compound, system, method, remark, C_Q (e²qQ/h) of ⁷¹Ga [MHz], quadrupolar asymmetry parameter η_Q
amorphous form of InGaZnO4, "Ga atom (bonded to 5 O; 3.12 Å from the defect) at interstitial H (charge -1; as a hydroxyl; nearest metals In at 2.6 Å, Zn at 2.6 Å, Ga at 2.7 Å, In at 2.7 Å and In at 2.7 Å)", r²SCAN, "such values missed their lab check; a learned potential made the glass; metals trap two of the electrons, and in HSE06 such forms are almost never as stable as charge +1", 11.4, 0.43